DFT results

With vdW-DF3-opt1, we obtain for AlCuNiTi [P-6m2] a D(E) averaged from about 0.2 eV below to about 0.2 eV above EF of 0.648 states/eV per atom. With MS0, we obtain for Rh2CdHg3 [Cmmm] a D(E) averaged from about 0.2 eV below to about 0.2 eV above EF of 0.360 states/eV per atom. With DFT (LDA), we obtain for ZrTiAg [I4mm] (+2% uniaxial strain along [100], other dimensions held) a D(E) averaged from about 0.2 eV below to about 0.2 eV above EF of 0.741 states/eV per atom and an average electron speed at the Fermi level of 3.107 10⁵ m/s. Calculations on In2CuAg [Amm2] with DFT-r2SCAN yield a D(E) averaged from about 0.2 eV below to about 0.2 eV above EF of 0.278 states/eV per atom, a Drude plasma energy ħω_p averaged over directions of 7.900 eV and a bulk resistivity × MFP, directional mean of 10.15 10⁻¹⁶ Ω m².